* RhRu6V5 (Immm): r²SCAN volume-normalized absorption cross section of a small nanosphere in water (400–700 nm) 5.8 μm²/μm³, volume-normalized absorption cross section of a small nanosphere in water (700–1350 nm) 2.4 μm²/μm³
* VFe4Pt5 (P4/mmm): r²SCAN average net Bader charge per V atom 1.17 e, average net Bader charge per Fe atom 0.75 e, average net Bader charge per Pt atom -0.84 e